Calculated properties

Within DFT-HSE06, a (1 1 0) slab of orthorhombic CdCu2SiS2Te2 in Fmm2, no. 42 (film thickness 5.8 Å) is found to have a calculated bandgap energy of 2.1 eV.
Within DFT-r2SCAN, the (001) surface of ScAu4 in I4/m (8.1 Å film) is found to have a DOS near E_F (about ±0.2 eV) of 0.501 states/eV per atom.
The (110) surface of Ni3Fe in P4/mmm (5.2 Å film) was studied in DFT-r2SCAN, where its DOS near E_F (about ±0.2 eV) equals 0.984 states/eV per atom, its spin polarization near the Fermi level equals -68.18 % and its maximum spin magnetic moment on a single atom equals 3.302 Bohr magnetons.
Within DFT-PBEsol, a (0 0 1) slab of tetragonal Au3Ni4 in I4/mmm, no. 139 (film thickness 12.1 Å) is found to have a vacuum work function of 5.2 eV.
orthorhombic Pt2La2Si3Ge in Amm2, no. 38 was studied in PET-MAD-S 1.6 (machine-learned potential), where its formation energy per atom equals -1.1 eV per atom.
Within DFT-PBEsol, a Ta dopant on a Ge site in chalcopyrite ZnGeAs2 (1 out of 8) is found to have a net μ_spin per cell of 0.926 Bohr magnetons and a maximum spin magnetic moment on a single atom of 0.397 Bohr magnetons.
Within PET-MAD-S 1.6 (machine-learned potential), a neutral La vacancy in rhombohedral AgPd2La3 in R-3c, no. 167 (24-atom supercell, elemental reference states) is found to have a formation energy of 2.5 eV.
A (1 0 0) slab of tetragonal ordered In0.2Ga0.8P in I-4m2, no. 119 (film thickness 7.8 Å) was studied in mBEEF (remark: doubtful: it includes the strain energy of another functional's geometry), where its E_surf equals 0.8 J m-2.
A Zn dopant on an Al site (site 2 of 3) in triclinic Al3GaIn2As6 in P1, no. 1 (1 out of 12) was studied in DFT (LDA) (remark: doubtful: it includes the strain energy of another functional's geometry), where its energy of substitution equals 1.1 eV.
Within AM05, a neutral In vacancy (site 2 of 2) in In3Ga2N5 in Imm2 (30-atom cell) is found to have a net μ_spin per cell of 3 Bohr magnetons and a maximum spin magnetic moment on a single atom of 0.525 Bohr magnetons.
Within r2SCAN+D3(BJ)-ATM, a neutral O vacancy (5-fold site) in tetragonal WCuBa2O6 in I4/mmm, no. 139 (supercell size: 30 atoms) is found to have a net μ_spin per cell of 1 Bohr magnetons and a maximum spin magnetic moment on a single atom of 0.386 Bohr magnetons.
triclinic MoW2TaS8 in P1, no. 1 was studied in GFN1-xTB (tight binding), where its DOS near E_F (about ±0.4 eV) equals 0.333 states/eV per atom.
Au substituting for Ag (next to 8 Ag and 4 Zn) in Ag4Zn in C2/m (1 in 28) was studied in DFT-HSE06, where its DOS near E_F (about ±0.4 eV) equals 0.230 states/eV per atom.
Within optB86b-vdW, tetragonal GaBaSbF in P4/nmm, no. 129 is found to have a DOS near E_F (about ±0.2 eV) of 0.185 states/eV per atom.
Within DFT-r2SCAN, Ru substituting for Zn in kesterite Cu2ZnGeS4 in I-4 (1 in 4) is found to have an a-axis length of 5.289 Å, a unit-cell edge length c of 10.59 Å, a ⟨d⟩ from the doped site to its 4 NNs of 2.307 Å and a change in average atomic volume of -0.060 %.
tetragonal BiAgSb2Te4 in I4/mmm, no. 139 was studied in DFT-PBEsol, where its calculated bandgap energy equals 0.0 eV.
Cl substituting for S in Zr2AgS4 in Fd-3m (1 in 32) was studied in DFT-r2SCAN, where its DOS near E_F (about ±0.4 eV) equals 0.407 states/eV per atom.
A neutral C vacancy in RuCo2AlC in P4/mmm (30-atom cell, from the pure elements) was studied in PET-OMat-S (machine-learned potential), where its formation energy equals 0.3 eV.
trigonal Nb3TaBa5O15 in P3m1, no. 156 was studied in MACE-MPA-0 (machine-learned potential), where its formation energy per atom equals -3.1 eV per atom.
Within DFT-r2SCAN, a Nb dopant on a W site (15-fold site) in orthorhombic CoW3B3 in Cmcm, no. 63 (1 out of 18) is found to have a DOS near E_F (about ±0.4 eV) of 0.419 states/eV per atom.
Within PBEsol+DMFT, hexagonal Cu4Mn3Ge2 in P-62m, no. 189 is found to have a maximum dynamically screened moment of a d shell in the paramagnetic state of 2.955 Bohr magnetons and a largest instantaneous d-shell magnetic moment of 3.235 Bohr magnetons.
tetragonal PdCs2H2 in I4/mmm, no. 139 was studied in DFT-PBEsol, where its Hill Young's modulus E_H equals 11.11 GPa and its VRH Poisson's ratio equals 0.373.
Within DFT-PBEsol, a neutral Se vacancy (site 1 of 2) in triclinic Cu3K2Se4O12 in P-1, no. 2 (42-atom supercell, elemental reference states) (remark: doubtful) is found to have a formation energy of 4.0 eV.
Within DFT-r2SCAN, a (001) slab of CuNiTe (film thickness ~12 Å, plane indexed on the ordered lattice, Mn replacing the outermost Cu atoms) is found to have a vacuum work function of 4.0 eV.
A Ga dopant on a Ge site (4-fold site) in orthorhombic Zn4CuCa2Ge3 in C222, no. 21 (1 out of 9) was studied in PET-OMat-S (machine-learned potential), where its energy of substitution equals 0.0 eV.
Within DFT-r2SCAN, orthorhombic Al5Rh6Ti in Cmmm, no. 65 is found to have a DOS near E_F (about ±0.4 eV) of 0.445 states/eV per atom.
monoclinic Ga2CuSc2 in C2/m, no. 12 was studied in HISS, where its DOS near E_F (about ±0.2 eV) equals 0.336 states/eV per atom.
A (0 1 0) slab of monoclinic Cd2Cs2SPo2 in C2/m, no. 12 (film thickness 4.7 Å) was studied in HISS, where its calculated min. direct gap equals 2.770 eV.
Within DFT (LDA), a Zn dopant on an In site in monoclinic InNaRb2I4 in P2/m, no. 10 (1 out of 4) is found to have a net μ_spin per cell of 1 Bohr magnetons and a maximum spin magnetic moment on a single atom of 0.450 Bohr magnetons.
Within DFT-r2SCAN, Mg5Pd6Sn in P2/m is found to have a minimum interatomic distance of 2.734 Å.
A (1 0 0) slab of orthorhombic Ba4AsBr5 in Immm, no. 71 (film thickness 7.3 Å) was studied in vdW-DF3-opt1, where its vacuum work function equals 3.2 eV.
Within DFT-PBEsol, a neutral Ge vacancy (next to 6 Fe and 3 Mn) in hexagonal FeMnGe in P-62m, no. 189 (supercell size: 27 atoms) is found to have a DOS near E_F (about ±0.4 eV) of 0.884 states/eV per atom, a spin polarization near the Fermi level of -15.04 %, a net μ_spin per cell of 42.76 Bohr magnetons and a maximum spin magnetic moment on a single atom of 2.877 Bohr magnetons.